Task: estimate the RPBE at r2SCAN's lattice result for Nb on Hf's site next to Si on Hf's site in monoclinic HfO2 (P21/c) (charge -1, C1 symmetry).
Answer: average Si–O bond length over 2 bonds to the defect Si 1.727 Å